Calculated properties

Formula, Functional, "κL along the highest-κ direction at 300 K (r2SCAN, BTE) [W/(m K)]"
andalusite (Al2SiO5), r2SCAN meta-GGA, 14.72